According to DFT-r2SCAN, a Ni-on-C substitution in 4H-carborundum (polytype 4H, cubic (k) C lattice site, charge state 0) has a Ni off-site displacement Δr of 0.30 Å.